Simulation summary

the RPA on a reaction (on r²SCAN's orbitals) run on Sr2RuH6 (Fm-3m), reaction: release_H2 finished: RPA decomposition energy per H2 released = 1.88 eV per molecule
r²SCAN run on Ba2SnMo2N4 (Pmc21) finished: theoretical density = 6.02 g/cm^3, formation energy with respect to competing phases = 135 meV per atom, cohesive energy = 4.89 eV/atom, total density of states (TDOS) at EF = 0.51 per eV per atom
r²SCAN+rVV10 run on InGaIrS5 (P2/m), spin polarization neglected finished: formation energy = -0.65 eV/atom
r²SCAN+rVV10 run on Zn3In4Te9 (C2) finished: net spin moment = 0.00 Bohr magnetons per atom